DFT results

Within r²SCAN, Sc4CPS2 (P2/m, monoclinic) is found to have a shear elastic modulus of 83.4 GPa, an elastic modulus of 201 GPa, a Poisson's ratio σ of 0.21, a density ρ of 3.54 g/cm³, a bulk modulus of elasticity of 115 GPa and a universal anisotropy factor AU of 0.12.